Within PBEsol ΔSCF on r2SCAN geometries, the B_Si–Cu_i complex in Si (charge 0, atom: Cu with 1 B at 2.10 Å and 9 Si at 2.47 to 2.90 Å, part of the defect) (remark: such values missed their lab check, which had only other elements; one k-point can split like atoms by about 0.3 eV) is found to have a core-level Cu 2p binding-energy shift (relative to interstitial Cu at charge +1) of -0.29 eV.